Calculations on the (10-12) face of Zr4GaC3 (zirconium gallium carbide) in P6_3/mmc, no. 194 with DFT (PBEsol) yield a surface energy σ of 2.3 J/m2.

With r2SCAN meta-GGA, we obtain for the (10-10) face of Hf-Pd-Al compound Hf3Pd3Al2 in P6_3/mcm, no. 193 a surface energy σ of 1.8 J/m2.

With r2SCAN meta-GGA, we obtain for the (001) face of La2MoN3 (lanthanum molybdenum nitride) in Immm, no. 71 a surface energy σ of 0.9 J/m2.

With r2SCAN meta-GGA, we obtain for the (011) face of ordered K0.5Na0.5BiTi2O6 in Amm2, no. 38 (remark: may be polar) a surface energy σ of 1.8 J/m2.

With r2SCAN meta-GGA, we obtain for the (001) face of ordered Hg0.5Cd0.5Te in I-42d, no. 122 a surface energy σ of 0.2 J/m2.

Calculations on the (010) face of Fe-Ni compound Fe5Ni in Cmmm, no. 65 with r2SCAN meta-GGA yield a surface energy σ of 2.4 J/m2.

With r2SCAN meta-GGA, we obtain for the (21-30) surface of wurtzite GaP in P63mc a surface energy σ of 0.8 J/m2. Experimentally, GaP (F-43m) has a surface energy of 2 J/m² (single crystal, (111) face, indentation bend fracture).

With DFT (PBEsol), we obtain for the (10-10) face of VCrGeC in P-3m1, no. 164 (no spin) a surface energy σ of 1.9 J/m2.

Calculations on the (001) face of Bi3Nb12WO36 (bismuth niobium tungsten oxide) in P1, no. 1 with r2SCAN meta-GGA yield a surface energy σ of 0.8 J/m2.

Calculations on the (10-12) face of KLa12Ag3Ge4S28 in P3, no. 143 with r2SCAN meta-GGA (remark: perhaps lowered by a distortion) yield a surface energy σ of 0.7 J/m2.

Calculations on the (112) face of ReCd7In16Ge8As32 in I-42m, no. 121 with r2SCAN+rVV10 yield a surface energy σ of 0.8 J/m2.

With r2SCAN+rVV10, we obtain for the (0001) face of Na2Pb2S3 (sodium lead sulfide) in R-3m, no. 166 a surface energy σ of 0.3 J/m2.

With r2SCAN+rVV10, we obtain for the (112) face of La5Ge3N in I4/mcm, no. 140 a surface energy σ of 1.0 J/m2.

Calculations on the (100) face of Y4Ge3 (yttrium germanide) in I-43d, no. 220 with r2SCAN meta-GGA yield a surface energy σ of 1.3 J/m2.

With r2SCAN+rVV10, we obtain for the (11-1) face of AgGaGe2Se6 in Cc, no. 9 (another cut) (remark: may be polar) a surface energy σ of 0.4 J/m2.

With r2SCAN meta-GGA, we obtain for the (110) face of LiAlO2 (lithium aluminum oxide) in I-42d, no. 122 a surface energy σ of 1.8 J/m2.